Dy3SbO3 in C2/m, No. 12 | r²SCAN (remark: 4f levels left out) | rate of change of the band gap with pressure 13.3 meV/GPa | theoretical band-gap deformation potential dE_g/d ln V -1.45 eV | theoretical direct-gap volume deformation potential a_V -1.62 eV | bulk modulus 109 GPa
Ca7Mg2N6 in C2/m, No. 12 | r²SCAN | rate of change of the band gap with pressure 37.5 meV/GPa | theoretical band-gap deformation potential dE_g/d ln V -2.99 eV | theoretical direct-gap volume deformation potential a_V -2.68 eV | bulk modulus 79.7 GPa
Sr2WMoO6 in P2_1/c, No. 14 | r2SCAN+U | rate of change of the band gap with pressure -8.8 meV/GPa | theoretical band-gap deformation potential dE_g/d ln V 1.50 eV | theoretical direct-gap volume deformation potential a_V 1.39 eV | d ln μ/d ln V of the magnetic moment μ 0.41 | bulk modulus 171 GPa
SrMgFe(PO4)2 in P-1, No. 2 | r2SCAN+U | rate of change of the band gap with pressure -3.0 meV/GPa | theoretical band-gap deformation potential dE_g/d ln V 0.26 eV | theoretical direct-gap volume deformation potential a_V 0.25 eV | d ln μ/d ln V of the magnetic moment μ 0.01 | bulk modulus 86.5 GPa
trifluorophenylboronic acid (C6H4BF3O2) in P-1, No. 2 | r2SCAN+rVV10 | rate of change of the band gap with pressure -239 meV/GPa | theoretical band-gap deformation potential dE_g/d ln V 2.91 eV | theoretical direct-gap volume deformation potential a_V 1.25 eV | bulk modulus 12.2 GPa
InSbS4 in Imma, No. 74 | r²SCAN | rate of change of the band gap with pressure -41.2 meV/GPa | theoretical band-gap deformation potential dE_g/d ln V 1.68 eV | theoretical direct-gap volume deformation potential a_V 2.20 eV | bulk modulus 40.8 GPa
CuN3 in I41/amd | r2SCAN+rVV10 | rate of change of the band gap with pressure -85.1 meV/GPa | theoretical band-gap deformation potential dE_g/d ln V 1.87 eV | theoretical direct-gap volume deformation potential a_V 1.87 eV | bulk modulus 21.9 GPa; vs measured: CuN3 (I41/a): bulk modulus 23 GPa
chromium thiophosphate (CrPS4) in C2/m, No. 12 | r2SCAN+rVV10 | rate of change of the band gap with pressure -34.1 meV/GPa | theoretical band-gap deformation potential dE_g/d ln V 0.86 eV | theoretical direct-gap volume deformation potential a_V 0.86 eV | d ln μ/d ln V of the magnetic moment μ 0.12 | bulk modulus 25.4 GPa